First-principles data

SiO₂(101) (α-cristobalite, single SiOH: 4.9 nm⁻²), C atom (in C4H10Al; bonded to 3 H and C; 2.7 Å above the adsorbate-free surface's top heavy atom) of the adsorbed product of the step O-H* + AlEt3 → O-AlEt2* + C2H6, at a coverage of 0.61/nm² / HSE06 ΔSCF on r2SCAN+rVV10 geometries (remark: its lab check passed, but had no case like this; the product may have lower forms) / C 1s binding energy (referenced to the vacuum level of the adsorbate-free surface, calibrated to one measured line) 289.93 eV
SiMe3(NEt2) adsorbed on hydroxylated anatase TiO2(001), with 4.7 terminal OH per nm², coverage 0.78 per nm², reacted: SiC7H20N (with H from the surface, unbound) / HSE06-D3//r2SCAN+rVV10 (remark: not checked against measurements; the real surface's reconstruction is left out; other products may be lower) / adsorption energy with surface reaction, referenced to the gas-phase molecule (exothermic negative) -1.36 eV
gas-phase reaction AlHMe2 → AlMe + CH4 / PBE0-D3(BJ) (remark: not checked against measurements) / HTS − H_reactants at 298 K, single step 293.9 kJ mol⁻¹ / single-step entropy of the transition state relative to the reactants at 298 K and 1 bar -1 J/(mol K)
β-Si3N4(0001) with 6.0 NH2 and 6.0 NH per nm², gain peak (mostly the N-H stretch of hydrogen-bonded NH bonded to two Si; the higher in wavenumber of 2 such) in the infrared difference spectrum (after less before, reacting groups only, field normal to the surface, 20 cm-1 line width) of the step N-H* + SiMe3Cl → N-SiMe2Cl* + CH4, 1.5 nm² cell / r2SCAN+rVV10 (remark: not checked against measurements; the product may have lower forms) / IR intensity gain per cell, expressed as a single line of equal peak height 18 km/mol